rev-vdW-DF2 gives the band of the O-H stretch of hydrogen-bonded OH bonded to Si (the lower in wavenumber of 2 such; one mode per cell) at the reacting site after the step O-SiMe3* + SiH2(NEt2)2 → O-SiH2(NEt2)* + SiMe3(NEt2) (earlier: SiMe3(NMe2) binds at O-H and loses NMe2 as HNMe2) on (101) surface of α-cristobalite SiO₂ with 4.9 Q³ silanols/nm² (1.6 nm² cell) (remark: such values missed their lab check in r2SCAN+rVV10; the product may have lower forms) a harmonic vibrational frequency of 2779 cm^-1.